When *MoO2(CH3)F + *H → *MoO2F + *CH4 on Mo(110) is calculated with RPBE//rev-vdW-DF2 (remark: the saddle is only one stage's, and another may be higher; DFT didn't follow the whole path), the barrier height from the separately adsorbed reactants is 0.54 eV.

When the reaction Rh(C2H4)2(Cp)* + H* → Rh(C2H4)2* + CpH* on Rh(211) is calculated with rev-vdW-DF2 (remark: this method missed its lab check; only an estimate, as no saddle converged), the barrier height from the separately adsorbed reactants is 0.78 eV.